HSE06@PBE predicts that trigonal yttrium aluminum nitride (YAl$_2$N$_3$) [P3m1] has a calculated E$_{gap}$ of 3.24 eV.

LDA gives orthorhombic Pd-Pt-Ni compound PdPt$_2$Ni [Pmmm] (-2.4% uniaxial strain parallel to [010]) a magnetic moment per atom of 0.00 μB/atom.

PBE predicts that tetragonal lithium tantalum niobium oxide (Li$_2$TaNbO$_6$) [P4/m] (remark: doubtful) has an orientationally averaged effective hole mass (harmonic average) of 1.784 m₀.

r2SCAN predicts that hexagonal tantalum aluminum carbide (Ta$_3$AlC$_2$) [P6$_3$/mmc] (-1.5% uniaxial strain parallel to [0001]) has a calculated E$_{gap}$ of 0.00 eV.

r2SCAN gives NaHZr2O5 [Cm] an orientationally averaged effective hole mass (harmonic average) of 1.605 m₀.

MACE-MPA-0 (machine-learned potential) gives tetragonal Ge$_2$InTaO$_6$ [P4/mmm] a cell volume per atom of 13.8 A^3/atom.

r2SCAN gives Cd3SeTe2 [P-3m1] a density of 7.034 g/cc, an avg. NN distance r$_{NN}$ of 2.957 Å, a cell length a of 4.197 Å, a unit-cell parameter c of 10.39 Å and a mean Cd-site bond distance (CN = 6) of 2.980 Å.

PET-OMat-S (machine-learned potential) gives CuPt-ordered In$_{0.5}$Ga$_{0.5}$As (+0.8% biaxial strain parallel to (0001)) a frequency of the lowest Γ-point optical mode (negative values denote imaginary frequencies) of 41.61 cm-1.

PBEsol predicts that tetragonal silver copper bromide (AgCu$_2$Br$_3$) [I-4m2] has a density of 5.517 g/cc, an avg. NN distance r$_{NN}$ of 2.458 Å, a cell length a of 3.996 Å, a unit-cell parameter c of 17.90 Å and a mean Br-site bond distance (CN = 4) of 2.497 Å.

WC predicts that NiAs-type platinum monobismuthide [P6$_3$/mmc] has a density of electronic states g(E) within roughly 0.2 eV on either side of the Fermi level of 0.463 states/eV per atom and an average Fermi velocity of 9.162 10⁵ m/s.

PBEsol predicts that monoclinic AgAlSSe [Cc] has an electron band mass of 0.16 m₀.

vdW-DF2 gives tetragonal yttrium palladium silicide (YPd$_2$Si$_2$) [I4/mmm] (with the lattice vectors of YNi$_2$Si$_2$) a density of electronic states g(E) within roughly 0.2 eV on either side of the Fermi level of 0.403 states/eV per atom.